Calculations on the (100) surface of tetragonal Pt<sub>7</sub>Ti (space group I4/mmm) (film thickness 5.8 Å) with HSE06 yield a work function of 5.35 eV.
Calculations on the (10-11) surface of alpha-titanium (film thickness 15.4 Å) with r2SCAN yield a work function of 3.94 eV. In the lab, Ti (P63/mmc) shows a work function of 4.1 eV (approximate value, photoelectric threshold).
Calculations on the (110) surface of orthorhombic Al<sub>2</sub>PdPtBa (space group Cmme) (film thickness 6.7 Å) with r2SCAN+SOC yield a work function of 3.34 eV.
Calculations on a (100)-oriented film of AlMoSb (~9 Å thick, outermost Al replaced by Tl) with r2SCAN yield a work function of 4.09 eV.
With r2SCAN, we obtain for a (110)-oriented film of InZnY<sub>2</sub> (~10 Å thick) a work function of 3.71 eV.
With r2SCAN, we obtain for the (110) surface of monoclinic Ga<sub>4</sub>Zn<sub>2</sub>Ag<sub>5</sub> (space group C2/m) (film thickness 9.0 Å) a work function of 4.15 eV.
With PBEsol, we obtain for the (100) surface of tetragonal LaBa<sub>3</sub>O<sub>4</sub> (space group I4/mmm) (film thickness 5.4 Å) a work function of 2.39 eV.
With HISS, we obtain for a (100)-oriented film of CuPd<sub>2</sub>Fe (t<sub>film</sub> ≈ 8 Å, surface ∥ parent {110}_tet, Zn replacing the outermost Cu) a work function of 4.35 eV.
Calculations on the (010) surface of orthorhombic Al<sub>2</sub>GaCuIr<sub>2</sub>Ti<sub>3</sub> (space group Amm2) (film thickness 18.6 Å) with LDA yield a work function of 4.60 eV.
Calculations on the (10-10) surface of hexagonal PdHfSi (space group P-62m) (film thickness 18.9 Å) with r2SCAN+rVV10+SOC yield a work function of 4.32 eV.
With r2SCAN, we obtain for the (001) surface of monoclinic Pt<sub>4</sub>Sr<sub>3</sub>Ge<sub>2</sub> (space group C2/m) (film thickness 8.5 Å) a work function of 3.62 eV.
With WC, we obtain for a (110)-oriented film of CuFe<sub>2</sub>Zr<sub>3</sub> (~9 Å thick, outermost Cu replaced by Ag) a work function of 3.60 eV.